{"compound": "Ti4Ga2Sn5Ge", "space_group": "Cm, #8", "method": "DFT-r2SCAN", "mean distance from Ge to its 12 nearest neighbours [Å]": 3.055, "mean distance from Sn to its 12 nearest neighbours [Å]": 3.050}